Q: What does DD-PBE0 on HSE06 geometries give for a chromium atom occupying a gallium lattice site (CrGa) in zinc-blende AsGa (charge 0, spin 3/2, about C3v symmetry, nucleus: As with 4 Ga at 2.45 to 2.46 Å, 6.18 Å from the atom with the most spin, mean of 6 alike) (remark: the isotropic part lacks core polarization)?
A: The A_iso(⁷⁵As) is -0.17 MHz and the ⁷⁵As anisotropic hyperfine constant b (A∥ = a + 2b) is -2.07 MHz.